Relaxed structures from a DFT study of an O vacancy near the interface of SiO2 on 4H-SiC(1-100)

They can include metastable forms and reference structures, such as a clean host or a free molecule. Learned potentials proposed many of the starting structures, and made any amorphous part.

A periodic cell (C80H4O68Si112), relaxed in HSE06:
264
Lattice="12.3112 0 0 0 10.0772 0 -0.1149 0.7693 25.09" pbc="T T T"
Si 7.625 5.156 0.187
Si 4.523 5.274 0.175
C 7.763 7.062 0.203
C 1.493 7.182 0.248
C 4.607 7.189 0.164
H 3.04 10.026 0.186
Si 1.478 5.292 0.326
Si 10.748 5.14 0.364
C 10.741 7.032 0.366
Si 6.098 2.688 1.15
Si 3.026 2.783 1.124
C 9.152 4.536 1.14
C 6.074 4.572 1.054
Si 3.059 7.759 1.139
Si 6.168 7.764 1.063
Si 12.296 2.646 1.172
Si 9.187 2.692 1.242
C 12.3 4.533 1.187
C 3.034 4.676 1.191
Si 9.215 7.75 1.205
Si 12.28 7.757 1.187
C 3.047 9.627 1.209
C 6.171 9.649 1.174
C 9.194 9.647 1.196
C 12.237 9.636 1.206
Si 4.596 0.2 2.032
C 1.532 2.085 2.038
C 4.551 2.099 2.01
Si 1.502 0.192 2.051
Si 7.668 0.186 2.103
Si 10.726 0.182 2.108
C 7.635 2.082 2.079
C 10.745 2.077 2.084
Si 6.113 5.214 2.878
Si 9.182 5.209 2.923
C 3.057 7.136 2.925
C 6.153 7.113 2.86
C 12.288 7.099 2.947
Si 3.048 5.249 2.954
Si 12.285 5.199 2.957
C 9.211 7.104 2.955
Si 1.517 2.705 3.821
Si 4.573 2.708 3.802
Si 7.654 2.704 3.837
Si 10.745 2.702 3.843
C 1.515 4.595 3.848
C 4.589 4.599 3.81
C 7.646 4.592 3.807
C 10.729 4.589 3.823
Si 1.516 7.745 3.827
Si 7.668 7.733 3.816
Si 10.751 7.73 3.841
Si 4.608 7.75 3.787
C 1.504 9.633 3.828
C 4.599 9.639 3.812
C 7.672 9.621 3.856
C 10.74 9.619 3.862
Si 3.051 0.183 4.703
Si 6.128 0.186 4.713
Si 9.208 0.181 4.74
Si 12.284 0.183 4.727
C 3.047 2.08 4.705
C 6.114 2.08 4.696
C 9.203 2.078 4.724
C 12.286 2.081 4.716
Si 1.509 5.226 5.62
Si 4.593 5.227 5.586
Si 7.662 5.225 5.59
Si 10.739 5.224 5.601
C 1.515 7.12 5.609
C 4.602 7.123 5.574
C 7.672 7.117 5.592
C 10.75 7.115 5.612
Si -0.031 2.707 6.488
Si 3.046 2.705 6.476
Si 6.127 2.704 6.463
Si 9.213 2.706 6.497
C 3.057 4.596 6.498
C 6.124 4.592 6.469
C 9.207 4.595 6.486
C 12.271 4.596 6.5
Si -0.027 7.742 6.503
Si 3.062 7.742 6.482
Si 6.137 7.745 6.473
Si 9.212 7.743 6.491
C -0.026 9.63 6.5
C 3.05 9.631 6.481
C 6.135 9.633 6.483
C 9.218 9.632 6.508
C 4.591 2.079 7.332
C 1.501 2.08 7.362
C 7.667 2.081 7.357
C 10.755 2.089 7.401
Si 1.511 10.263 7.377
Si 4.593 10.261 7.355
Si 7.676 10.265 7.372
Si 10.757 10.267 7.398
Si 6.127 5.226 8.238
C 6.148 7.118 8.241
Si 3.059 5.224 8.285
Si 9.212 5.229 8.266
Si 12.265 5.226 8.282
C -0.032 7.119 8.285
C 3.066 7.119 8.268
C 9.217 7.122 8.265
Si 1.493 2.699 9.132
Si 4.598 2.708 9.085
Si 7.67 2.71 9.125
C 1.493 4.589 9.148
C 7.66 4.597 9.104
Si 4.625 7.734 9.137
Si 7.68 7.75 9.143
C 4.601 9.619 9.12
C 7.687 9.637 9.143
Si 10.76 2.714 9.191
C 4.614 4.597 9.172
C 10.732 4.606 9.213
Si 1.517 7.745 9.15
Si 10.738 7.749 9.179
C 1.507 9.632 9.156
C 10.765 9.639 9.176
C 3.058 2.051 9.919
C 6.116 2.077 9.963
C 9.203 2.083 10.022
Si 3.067 10.232 10.007
Si 6.134 10.27 9.989
Si 9.226 10.278 10.043
C -0.005 2.098 10.117
Si -0.015 10.271 10.09
Si 1.486 5.236 10.914
Si 7.654 5.236 10.853
C 1.522 7.128 10.925
C 4.668 7.116 10.921
C 7.686 7.137 10.922
Si 4.654 5.223 10.986
Si 10.723 5.256 11.019
C 10.72 7.151 10.983
Si 3.047 2.704 11.619
Si 6.08 2.687 11.717
C 3.035 4.593 11.739
Si 9.221 2.685 11.796
C 9.127 4.565 11.79
Si 3.113 7.705 11.762
Si -0.024 7.762 11.806
Si 6.178 7.807 11.809
Si 9.183 7.823 11.847
C 3.085 9.576 11.787
C 6.144 9.682 11.753
C 9.233 9.699 11.831
Si 0 2.749 11.938
C -0.04 4.646 11.924
C 6.217 4.561 11.879
C -0.006 9.627 11.889
C 4.531 2.104 12.596
C 7.614 2.125 12.636
Si 4.601 10.29 12.646
C 1.637 2.054 12.677
C 10.746 2.079 12.725
Si 1.586 10.223 12.695
Si 7.657 10.336 12.654
Si 10.774 10.28 12.803
O 8.714 4.932 13.147
O 3.266 6.939 13.215
O 12.233 7.096 13.303
Si 2.981 5.351 13.439
O 6.385 7.482 13.432
O 8.978 7.557 13.471
Si 7.177 4.448 13.558
Si 0.076 5.502 13.611
H 10.674 2.471 13.748
O 7.329 2.828 13.879
O 2.162 2.524 13.958
Si 3.8 2.818 14.133
H 4.641 9.836 14.051
O 1.559 5.25 14.189
O 1.758 9.698 14.217
O 7.613 9.715 14.162
O 4.021 4.449 14.3
Si 7.66 8.089 14.28
O 10.838 9.783 14.372
O 11.365 5.077 14.783
O 6.753 5.087 14.957
O 4.299 2.215 15.519
O 2.911 7.765 15.737
Si 1.827 8.985 15.663
O 7.663 7.793 15.859
Si 11.221 9.341 15.894
O 0.3 8.488 15.954
O 11.031 3 16.348
Si 11.226 4.608 16.324
Si 6.328 5.23 16.528
O 5.247 6.478 16.566
O 9.988 8.586 16.614
O 2.336 10.104 16.733
O 11.541 0.541 16.809
O 9.867 5.238 16.934
Si 4.096 7.572 16.851
Si 4.256 2.956 16.963
O 2.966 3.937 17.114
O 5.57 3.892 17.108
O 4.692 9.089 17.113
O 0.315 4.89 17.155
Si 8.496 8.291 17.186
Si 11.739 1.992 17.397
O 0.974 2.416 17.601
Si 8.44 5.393 17.739
Si 3.634 10.207 17.712
Si 1.497 3.939 17.797
O 4.191 1.643 17.928
O 7.781 9.57 17.928
O 8.482 6.989 18.184
O 3.291 7.161 18.202
O 11.091 2.151 18.857
O 8.455 4.246 18.919
O 3.227 9.651 19.183
O 1.74 4.316 19.349
Si 3.322 8.068 19.543
Si 7.97 10.153 19.467
O 9.543 9.77 19.62
O 7.785 1.721 19.755
Si 8.399 3.23 20.205
O 4.764 7.772 20.19
O 2.039 7.684 20.413
O 11.672 8.22 20.372
O 6.974 9.27 20.438
Si 11.224 2.217 20.463
Si 10.626 9.413 20.758
O 9.822 2.885 20.896
Si 1.159 4.364 20.856
O 11.433 0.716 21.043
O 0.115 3.139 21.013
O 0.385 5.785 21.031
Si 0.595 7.391 21.058
Si 6.073 8.052 21.079
O 6.886 6.66 21.251
O 7.732 4.185 21.382
O 2.385 4.16 21.937
O 9.648 8.987 21.962
Si 7.773 5.631 22.149
O 9.206 6.428 22.332
O 5.49 8.356 22.546
O 0.636 7.907 22.575
Si 9.354 7.882 23.069
O 2.936 8.981 23.136
Si 2.717 4.513 23.487
Si 4.473 8.936 23.631
O 7.319 5.448 23.712
Si 1.407 8.796 23.657
O 0.759 10.303 23.699
O 4.07 5.421 23.755
O 4.966 10.498 23.76
O 7.647 0.896 23.882
O 10.49 0.866 23.914
O 1.44 5.425 23.918
O 7.991 8.23 23.922
H 10.68 5.491 24.043
O 10.632 8.097 24.049
Si 11.979 1.037 24.581
Si 6.174 1.115 24.574
Si 9.069 1.202 24.624
O 2.845 3.27 24.566
O -0.097 2.652 24.784
O 5.962 2.722 24.763
O 9.081 2.822 24.833

A periodic cell (C160H8O137Si224, charge +2), relaxed in HSE06:
529
Lattice="12.3112 10.0772 0 -12.3112 10.0772 0 -0.1149 0.7693 25.09" pbc="T T T"
Si -4.682 5.16 0.205
Si 4.528 5.274 0.183
C -4.544 7.065 0.209
C 7.765 7.064 0.205
C -7.702 7.189 0.173
C 1.494 7.181 0.245
C 4.612 7.189 0.16
H -9.27 10.027 0.188
H 3.042 10.028 0.185
Si -4.684 15.237 0.204
Si 4.533 15.353 0.191
Si 1.482 5.291 0.329
Si 1.485 15.369 0.33
C 1.495 17.259 0.252
Si -1.558 5.141 0.37
C -1.565 7.033 0.373
Si -1.559 15.22 0.367
C -1.567 17.111 0.373
Si 3.03 2.782 1.136
C -3.154 4.538 1.147
Si -9.25 7.76 1.145
Si -6.14 7.766 1.067
Si 3.061 7.76 1.137
Si 6.169 7.768 1.063
Si 3.033 12.859 1.139
C -6.235 14.648 1.059
C -3.156 14.614 1.14
C 6.08 14.65 1.067
Si -0.011 2.647 1.175
Si -3.12 2.694 1.244
C -0.006 4.534 1.191
C 3.038 4.676 1.195
Si -3.092 7.752 1.209
Si -0.027 7.757 1.191
Si 9.218 7.755 1.207
C -9.263 9.628 1.212
C -6.138 9.65 1.175
C -3.114 9.648 1.197
C -0.071 9.635 1.206
C 3.05 9.628 1.207
C 9.199 9.65 1.196
C 6.175 9.65 1.174
Si -0.011 12.722 1.17
Si -6.212 12.762 1.15
Si -3.122 12.769 1.24
Si 6.103 12.764 1.152
C -0.007 14.61 1.184
C 3.039 14.752 1.197
Si -0.027 17.836 1.191
C -0.07 19.714 1.21
C 1.534 2.086 2.044
Si -7.713 10.277 2.034
Si 4.599 10.278 2.031
C -7.757 12.176 2.014
C 1.534 12.162 2.04
C 4.557 12.176 2.015
C -1.562 2.079 2.087
Si -10.806 10.27 2.054
Si -4.642 10.264 2.102
Si -1.582 10.26 2.107
Si 1.506 10.269 2.051
Si 7.671 10.265 2.102
Si 10.73 10.262 2.11
C -4.674 12.16 2.077
C -1.563 12.155 2.081
C 7.639 12.16 2.08
Si -6.194 5.215 2.885
Si -3.124 5.21 2.929
Si 6.114 5.215 2.881
C -6.156 7.114 2.865
C 3.059 7.137 2.925
C 6.154 7.114 2.86
Si -3.127 15.288 2.924
C -0.021 17.177 2.949
C 3.059 17.214 2.93
Si -0.022 5.2 2.96
Si 3.05 5.251 2.957
C -3.096 7.106 2.959
C -0.02 7.1 2.95
Si -0.023 15.277 2.955
Si 3.051 15.327 2.958
C -3.099 17.183 2.955
Si -1.563 2.704 3.845
Si 1.518 2.707 3.825
C -4.66 4.593 3.812
C -1.576 4.591 3.829
C 4.59 4.599 3.812
Si -4.641 7.734 3.819
Si -1.557 7.731 3.843
Si 1.518 7.747 3.828
Si 7.669 7.735 3.815
Si -7.701 7.751 3.789
Si 4.608 7.752 3.785
C -10.806 9.635 3.832
C -7.711 9.64 3.813
C 1.506 9.634 3.828
C 4.601 9.64 3.811
Si -7.736 12.786 3.804
Si -4.655 12.782 3.834
Si -1.564 12.78 3.839
Si 1.518 12.783 3.82
Si 4.577 12.786 3.804
Si 7.658 12.783 3.837
C -4.664 14.67 3.807
C -1.579 14.667 3.821
C 1.516 14.673 3.848
C 4.592 14.677 3.813
Si -1.558 17.809 3.84
Si 1.518 17.824 3.829
C 1.518 4.596 3.852
C -4.638 9.622 3.856
C -1.569 9.619 3.862
C 7.675 9.623 3.856
C 10.743 9.62 3.864
Si -0.025 0.185 4.728
C -0.023 2.083 4.72
Si -9.259 10.262 4.703
Si -6.183 10.264 4.711
Si -3.102 10.258 4.737
Si -0.025 10.261 4.725
Si 3.053 10.262 4.7
Si 6.13 10.265 4.71
Si 9.21 10.26 4.738
C -9.262 12.158 4.707
C -6.195 12.157 4.695
C -3.107 12.156 4.719
C -0.025 12.158 4.713
C 3.049 12.157 4.702
C 6.118 12.158 4.695
C 9.207 12.157 4.725
Si -4.645 5.227 5.591
Si -1.567 5.226 5.605
Si 1.511 5.228 5.622
Si 4.593 5.229 5.585
C -7.708 7.124 5.577
C -4.637 7.118 5.597
C -1.558 7.116 5.617
C 1.516 7.121 5.612
C 4.602 7.125 5.574
C 7.672 7.118 5.592
Si -4.648 15.304 5.586
Si -1.569 15.303 5.596
Si 1.511 15.305 5.617
Si 4.594 15.305 5.586
C -1.56 17.194 5.613
C 1.516 17.199 5.612
Si -3.096 2.708 6.494
Si -0.03 2.709 6.49
C -3.099 4.596 6.489
C -0.034 4.598 6.511
C 3.058 4.598 6.503
Si -9.248 7.743 6.481
Si -6.173 7.746 6.473
Si -3.098 7.744 6.493
Si -0.025 7.743 6.506
Si 3.062 7.744 6.479
Si 6.137 7.748 6.468
C -9.261 9.633 6.484
C -6.177 9.633 6.484
C -3.094 9.632 6.506
C -0.026 9.63 6.501
C 3.05 9.632 6.481
C 6.136 9.634 6.483
C 9.219 9.634 6.508
Si -9.265 12.784 6.474
Si -6.184 12.782 6.457
Si -3.098 12.784 6.487
Si -0.031 12.785 6.48
Si 3.047 12.784 6.469
Si 6.129 12.783 6.458
C -6.187 14.67 6.467
C -3.103 14.673 6.48
C -0.038 14.675 6.497
C 3.057 14.675 6.497
C 6.126 14.671 6.468
Si -3.098 17.823 6.486
Si -0.026 17.822 6.502
C -0.026 19.71 6.504
Si 4.592 10.264 7.349
C -7.719 12.157 7.33
C -4.644 12.158 7.349
C 4.593 12.157 7.324
C -1.555 2.091 7.403
C 1.503 2.083 7.367
Si -10.8 10.265 7.377
Si -7.719 10.261 7.352
Si -4.636 10.264 7.365
Si -1.556 10.267 7.392
Si 1.51 10.264 7.372
Si 7.676 10.268 7.367
Si 10.756 10.27 7.397
C -1.557 12.166 7.392
C 1.5 12.159 7.355
C 7.669 12.16 7.354
C -6.162 7.119 8.245
C 6.147 7.12 8.24
Si -6.182 15.307 8.228
Si 6.129 15.304 8.231
Si -3.094 5.231 8.264
Si -0.041 5.229 8.291
Si 3.061 5.228 8.282
C -3.092 7.123 8.273
C -0.031 7.12 8.297
C 3.064 7.12 8.269
Si -3.095 15.31 8.253
Si -0.043 15.307 8.275
Si 3.06 15.304 8.278
C -3.094 17.202 8.264
C -0.033 17.2 8.289
C 3.066 17.198 8.27
Si 1.492 2.7 9.13
C -4.648 4.598 9.095
Si -7.685 7.734 9.136
Si -4.631 7.749 9.146
Si 4.623 7.739 9.127
Si 7.68 7.756 9.135
C -7.713 9.62 9.122
C -4.628 9.636 9.138
C 4.598 9.62 9.119
C 7.686 9.639 9.141
Si -7.711 12.785 9.074
Si -4.639 12.787 9.108
Si 1.491 12.779 9.117
Si 4.599 12.787 9.071
Si 7.669 12.789 9.117
C -4.648 14.675 9.09
C 1.494 14.67 9.147
Si 1.519 17.825 9.148
Si -1.554 2.717 9.188
C -1.573 4.609 9.222
C 1.505 4.59 9.169
C 4.616 4.597 9.173
Si 1.519 7.747 9.152
Si -1.575 7.75 9.187
C -10.806 9.636 9.162
C -1.552 9.639 9.173
C 1.504 9.632 9.156
C 10.763 9.643 9.18
Si -1.553 12.794 9.173
C -1.577 14.687 9.204
C 4.614 14.676 9.164
Si -1.575 17.832 9.176
C -9.249 12.129 9.918
C 3.057 12.129 9.901
Si -9.247 10.227 10.008
Si 3.062 10.236 10
Si -6.177 10.264 9.981
Si -3.093 10.276 10.032
Si 6.132 10.272 9.979
Si 9.221 10.28 10.04
C -6.194 12.15 9.951
C -3.111 12.16 10.008
C 6.114 12.152 9.951
C 9.201 12.161 10.021
C -0.007 2.104 10.118
Si -0.023 10.274 10.076
C -0.011 12.18 10.098
Si -0.019 20.355 10.088
Si -4.653 5.236 10.838
Si -4.645 15.323 10.823
Si 1.492 5.239 10.929
C -7.642 7.12 10.924
C -4.624 7.136 10.933
C 1.53 7.127 10.941
C 4.664 7.118 10.918
C 7.683 7.14 10.92
Si 1.491 15.322 10.907
C 1.523 17.212 10.929
Si 4.67 5.23 10.969
Si -1.587 5.261 11.025
C -1.592 7.153 11.005
Si -1.582 15.345 11
Si 4.657 15.303 10.97
C -1.596 17.238 10.988
Si -9.264 12.775 11.606
Si 3.041 12.788 11.591
C 6.138 9.684 11.747
Si -6.217 12.756 11.69
Si 6.073 12.76 11.699
C 3.042 14.674 11.733
C -3.182 4.567 11.784
C 3.071 4.584 11.781
Si 3.118 7.718 11.76
Si -6.132 7.805 11.818
Si -0.023 7.766 11.816
Si 6.172 7.815 11.792
C -9.233 9.577 11.801
C 3.071 9.581 11.794
C -6.165 9.684 11.75
C -3.091 9.701 11.823
C 9.222 9.701 11.835
Si -3.089 12.768 11.769
Si 9.214 12.765 11.789
C -3.174 14.649 11.764
C 6.215 14.631 11.846
Si 3.116 17.774 11.77
Si -0.024 17.853 11.798
Si -0.012 2.755 11.93
C -0.028 4.651 11.945
Si -3.137 7.823 11.872
C -0.023 9.631 11.878
Si -0.008 12.842 11.903
C -6.084 14.631 11.851
C -0.042 14.739 11.92
Si -3.137 17.904 11.853
C -0.014 19.717 11.896
Si -7.704 10.265 12.639
Si 4.593 10.291 12.638
C -7.772 12.176 12.585
C -4.693 12.202 12.624
C 1.616 12.15 12.629
C 4.517 12.177 12.575
C 7.606 12.205 12.63
C -1.571 2.088 12.724
C 1.631 2.068 12.661
Si -10.736 10.228 12.701
Si -4.655 10.332 12.659
Si 1.557 10.251 12.668
Si 7.645 10.341 12.653
C -1.569 12.178 12.692
Si -1.56 10.307 12.766
Si 10.756 10.291 12.8
O -3.608 4.945 13.135
O -3.57 15.021 13.135
O 3.312 6.946 13.235
O 3.285 17.006 13.225
O -0.034 7.099 13.321
O -0.066 17.201 13.304
Si 2.982 5.382 13.428
O -5.939 7.513 13.448
O 6.351 7.481 13.421
Si 2.997 15.414 13.436
O -3.352 7.577 13.505
Si -5.099 14.52 13.472
Si 7.161 14.527 13.505
O -3.367 17.637 13.484
Si 0.1 5.506 13.628
Si 0.098 15.609 13.59
H -1.649 2.486 13.744
H -1.643 12.561 13.718
O 2.152 2.577 13.944
O 2.117 12.618 13.914
O -4.975 12.92 13.868
O 7.316 12.917 13.867
H 4.634 9.837 14.043
H -7.668 9.846 14.055
Si -8.529 12.772 14.11
Si 3.757 12.858 14.104
O 1.602 5.239 14.215
O -10.586 9.749 14.245
O -4.712 9.734 14.176
O 7.585 9.718 14.166
O 1.661 9.799 14.219
O 1.567 15.332 14.178
Si -4.672 8.105 14.324
Si 7.617 8.094 14.273
O -1.56 9.873 14.347
O 3.998 14.479 14.319
O 4.102 4.468 14.445
O 10.783 9.81 14.381
O -5.665 5.134 14.838
O -0.892 5.082 14.823
O -0.897 15.244 14.829
O -5.637 15.187 14.851
O -8.104 12.145 15.497
O 4.176 12.144 15.466
Si 5.283 5.023 15.631
O 2.588 7.782 15.72
Si 1.64 9.093 15.657
Si 1.757 19.096 15.683
O 2.769 17.825 15.757
O -4.701 7.826 15.918
O 7.573 7.79 15.865
Si -1.224 9.482 15.879
Si -1.174 19.466 15.906
O 0.132 8.606 15.964
O 0.224 18.64 15.992
O 4.808 6.453 16.099
O -1.319 3.076 16.444
Si -0.99 4.661 16.381
Si -0.813 14.795 16.36
Si 6.109 15.228 16.355
O 5.042 16.448 16.449
O -1.264 13.26 16.48
O -2.434 8.743 16.605
O -2.392 18.639 16.604
Si 3.828 7.574 16.725
Si -8.337 7.501 16.83
O -9.998 10.111 16.765
O 2.22 10.147 16.756
O -0.886 10.776 16.767
O -6.93 13.982 16.795
O 11.365 10.662 16.852
Si -8.134 12.874 16.947
Si 4.246 12.884 16.899
O 5.537 13.82 16.909
O 4.545 9.023 16.965
O 2.912 3.773 17.121
O -2.196 5.433 17.102
Si 8.417 8.331 17.143
O -7.675 8.993 17.085
O 3.023 13.905 17.15
O 0.587 15.028 17.125
O 0.433 4.881 17.161
O -4.9 5.283 17.249
Si -3.862 8.348 17.238
O -1.97 15.606 17.227
Si -0.686 2.012 17.483
Si -0.614 12.152 17.474
O 0.878 2.362 17.711
Si -8.687 10.114 17.73
Si 3.564 10.151 17.674
O 0.94 12.512 17.711
Si 1.48 3.857 17.87
O -8.053 11.614 17.938
O 4.221 11.611 17.903
Si 1.604 13.982 17.873
Si -3.532 5.524 18.014
O -4.601 9.616 17.987
O 7.744 9.565 17.955
O 3.283 7.074 18.159
Si -3.195 15.629 18.188
O -3.911 17.029 18.163
O 3.244 17.177 18.222
O -3.649 7.138 18.328
O -1.325 2.168 18.946
O -1.283 12.276 18.927
O -3.608 14.369 19.019
O -3.464 4.35 19.148
O 3.206 9.561 19.136
O -9.087 9.586 19.201
O 1.785 4.263 19.394
O 1.819 14.383 19.411
Si 3.332 7.986 19.512
Si -4.343 10.153 19.522
Si 7.993 10.174 19.496
Si -8.981 8.001 19.568
O 9.554 9.713 19.606
O -2.763 9.793 19.639
O -4.49 11.836 19.803
O 7.88 11.829 19.763
O 4.8 7.733 20.121
O -7.516 7.732 20.17
Si -3.84 13.263 20.342
Si 8.524 13.314 20.317
O 2.063 7.597 20.397
O -0.623 8.18 20.351
O 6.977 9.29 20.445
O -0.651 18.214 20.363
Si -1.07 2.168 20.548
O -5.337 9.288 20.497
Si -1.047 12.259 20.531
O 2.055 17.705 20.454
Si -1.666 9.373 20.753
Si -1.666 19.441 20.752
Si 1.182 4.327 20.898
Si 1.205 14.415 20.906
O 0.154 3.087 21.042
O 0.389 5.741 21.041
O -0.829 10.742 21.035
O 11.495 10.715 21.022
O -2.438 12.925 21.043
O 0.167 13.179 21.035
O -2.451 2.779 21.111
Si 0.609 7.35 21.055
Si -6.231 8.031 21.098
Si 6.07 8.055 21.062
O 0.388 15.818 21.055
Si 0.602 17.427 21.086
O 6.91 6.671 21.234
O -5.396 6.652 21.26
O 7.752 14.242 21.435
O -4.562 14.284 21.385
O 2.413 4.138 21.961
O -2.645 8.958 21.954
O 9.652 8.975 21.954
O 2.427 14.217 21.971
Si -4.525 5.626 22.18
Si -4.538 15.737 22.175
O -3.093 16.508 22.322
O -3.087 6.412 22.354
O 5.453 8.339 22.511
O 0.652 7.9 22.556
O -6.844 8.32 22.55
O 0.621 17.985 22.583
Si -2.943 7.872 23.082
O -9.378 8.972 23.137
O 2.934 8.987 23.134
Si -2.953 17.963 23.079
Si 2.734 4.505 23.51
Si 2.746 14.585 23.518
Si -7.843 8.926 23.64
Si 4.47 8.934 23.627
O -4.995 5.452 23.732
Si 1.405 8.792 23.654
O -11.55 10.302 23.7
O 0.75 10.295 23.691
O 4.986 10.486 23.747
O -4.994 15.534 23.719
Si 1.406 18.873 23.665
O 4.086 5.414 23.763
O -7.334 10.484 23.751
O 4.094 15.494 23.771
O 1.453 5.42 23.921
O -4.311 8.225 23.923
O 7.982 8.213 23.912
O -1.821 10.946 23.908
O 10.497 10.945 23.912
O -4.661 10.976 23.878
O 7.657 10.972 23.881
O 1.461 15.501 23.921
H -1.63 15.576 24.044
H -1.624 5.49 24.051
O -1.665 8.101 24.055
O -1.68 18.182 24.055
Si -0.327 1.038 24.586
O 2.855 3.261 24.581
Si -0.332 11.111 24.582
Si -6.136 11.188 24.574
Si 6.182 11.192 24.573
Si -3.241 11.28 24.625
Si 9.076 11.285 24.624
O 2.859 13.338 24.584
O -0.091 2.653 24.787
O -0.093 12.727 24.781
O -6.35 12.796 24.762
O 5.966 12.797 24.765
O -3.23 12.901 24.829
O 9.087 12.904 24.834
